First-principles data

* rhombohedral PbZnS2 (space group R-3m, rhombohedral): PBEsol unit-cell parameter a 3.823 Å, c-axis lattice parameter 19.30 Å, density ρ 6.868 g cm⁻³, average nearest-neighbor distance ⟨dNN⟩ 2.654 Å
* tetragonal Pb2HfTiO6 (space group P4/mmm, tetragonal): PBEsol unit-cell parameter a 4.041 Å, c-axis lattice parameter 7.992 Å, density ρ 9.373 g cm⁻³, average nearest-neighbor distance ⟨dNN⟩ 2.136 Å
* rhombohedral Ga2B2N3As (space group R3m, rhombohedral), at 1 GPa: rev-vdW-DF2 unit-cell parameter a 2.776 Å, c-axis lattice parameter 38.62 Å, density ρ 5.371 g cm⁻³, average nearest-neighbor distance ⟨dNN⟩ 1.762 Å, avg. 1NN shell distance (Ga site) 1.892 Å
* Co2PtPd (space group P4mm), -3.6% biaxial strain in the (110) plane: PBE unit-cell parameter a 2.686 Å, c-axis lattice parameter 21.65 Å, density ρ 13.42 g cm⁻³, average nearest-neighbor distance ⟨dNN⟩ 2.564 Å, shortest center-to-vertex distance in the Pd coordination polyhedron 2.557 Å, largest Pd–ligand distance in the first coordination shell 2.686 Å
* rhombohedral AlCu (space group R-3m, rhombohedral): PBE unit-cell parameter a 2.789 Å, c-axis lattice parameter 24.97 Å, density ρ 5.361 g cm⁻³, average nearest-neighbor distance ⟨dNN⟩ 2.566 Å, shortest center-to-vertex distance in the Al coordination polyhedron 2.566 Å, largest Al–ligand distance in the first coordination shell 2.829 Å [experiment: AlCu (body-centered orthorhombic): density = 5.13 g/cm³]
* tetragonal Zr2TiN2O (space group I4/mmm, tetragonal): PBEsol unit-cell parameter a 3.174 Å, c-axis lattice parameter 13.24 Å, density ρ 6.827 g cm⁻³, average nearest-neighbor distance ⟨dNN⟩ 2.174 Å
* rhombohedral TaNbC2 (space group R-3m, rhombohedral), at 6 GPa: PBEsol unit-cell parameter a 3.125 Å, c-axis lattice parameter 15.31 Å, density ρ 11.46 g cm⁻³, average nearest-neighbor distance ⟨dNN⟩ 2.205 Å, shortest center-to-vertex distance in the Ta coordination polyhedron 2.199 Å, largest Ta–ligand distance in the first coordination shell 2.199 Å
* orthorhombic SrEu (space group Cmmm, orthorhombic): PBEsol unit-cell parameter a 4.434 Å, unit-cell edge length b 6.359 Å, c-axis lattice parameter 6.376 Å, density ρ 4.425 g cm⁻³, average nearest-neighbor distance ⟨dNN⟩ 3.876 Å